Calculated properties

1. Mg$_2$Cu$_3$In$_3$ in P6$_3$/mcm, #193: DFT-r2SCAN ε″ (interband, 0.5 eV) 101, ε″ (interband, 0.75 eV) 70, ε″ (interband, 1 eV) 44, ε″ (interband, 1.25 eV) 26, ε″ (interband, 1.5 eV) 36, ε″ (interband, 2 eV) 27
2. Sc3Ru3GeAs2 in P-62m: DFT-r2SCAN ε″ (interband, 0.5 eV) 6.6, ε″ (interband, 0.75 eV) 9.1, ε″ (interband, 1 eV) 9.6, ε″ (interband, 1.25 eV) 13, ε″ (interband, 1.5 eV) 20, ε″ (interband, 2 eV) 19
3. Ti$_4$N$_5$ in I4/m, #87: DFT-r2SCAN ε″ (interband, 3 eV) 10, ε″ (interband, 5 eV) 9.3
4. ScZr3Nb in P-1: DFT-r2SCAN ε″ (interband, 0.5 eV) 99, ε″ (interband, 0.75 eV) 68, ε″ (interband, 1 eV) 52, ε″ (interband, 1.25 eV) 42, ε″ (interband, 1.5 eV) 33, ε″ (interband, 2 eV) 23